Pt2Se3Te, neutral Pt vacancy (next to 4 Se and 2 Te) in a sheet, 24-atom cell; r²SCAN+D3(BJ); height between the outermost atoms 8.348 Å; mean outward shift of the defect site's first shell of neighbours -0.120 Å; largest shift of a host atom 0.853 Å
Mn3RhTe8, neutral vacancy on the Mn sublattice in a sheet, simulation box of 36 atoms; DFT (PBEsol); height between the outermost atoms 3.510 Å; mean outward shift of the defect site's first shell of neighbours -0.015 Å; largest shift of a host atom 0.420 Å
ZrReS4, neutral Re vacancy in a sheet, 36-atom cell; DFT (r2SCAN); height between the outermost atoms 3.382 Å; mean outward shift of the defect site's first shell of neighbours 0.177 Å; largest shift of a host atom 0.332 Å
HfSeHBr (space group R3m), freestanding sheet, layer number N = 1; r²SCAN+D3(BJ); height between the outermost atoms 3.640 Å; lattice constant a 3.565 Å
In2S2Se, neutral vacancy on the Se sublattice in a sheet, simulation box of 35 atoms; DFT (r2SCAN); height between the outermost atoms 6.329 Å; mean outward shift of the defect site's first shell of neighbours 0.180 Å; largest shift of a host atom 0.182 Å
Sn2ZrSe6, neutral antisite Zr on the Sn sublattice in a sheet, simulation box of 36 atoms; hybrid DFT (HSE06); height between the outermost atoms 3.149 Å; mean outward shift of the defect site's first shell of neighbours -0.004 Å; largest shift of a host atom 0.071 Å
GeO, Al substituting for Ge in a sheet, 6.25% Al; hybrid DFT (HSE06); height between the outermost atoms 2.360 Å; mean distance from the doped site to its 3 nearest neighbours 1.788 Å; change in area per atom 0.843 %
InYI6, neutral antisite Y on the In sublattice in a sheet, simulation box of 32 atoms; hybrid DFT (HSE06); height between the outermost atoms 3.589 Å; mean outward shift of the defect site's first shell of neighbours 0.090 Å; largest shift of a host atom 0.119 Å
SnZr4Se10, Sc replacing Zr (site 1 of 2) in a sheet, 6.25% Sc-doped; DFT (r2SCAN); height between the outermost atoms 3.483 Å; mean distance from the doped site to its 6 nearest neighbours 2.717 Å; change in area per atom -0.452 %
SnHf2S5Se, neutral antisite Se on the S sublattice (site 2 of 5) in a sheet, simulation box of 27 atoms; hybrid DFT (HSE06); height between the outermost atoms 3.236 Å; mean outward shift of the defect site's first shell of neighbours 0.016 Å; largest shift of a host atom 0.059 Å
Sn2MoHfSe8, Bi replacing Sn in a sheet, site fraction 1/6; DFT (r2SCAN) (remark: doubtful: a reported test of magnetic order or of stability may not show what is said of it); height between the outermost atoms 3.508 Å
AsP, neutral vacancy on the P sublattice in a sheet, simulation box of 32 atoms; DFT (r2SCAN); height between the outermost atoms 1.378 Å; mean outward shift of the defect site's first shell of neighbours -0.002 Å; largest shift of a host atom 0.091 Å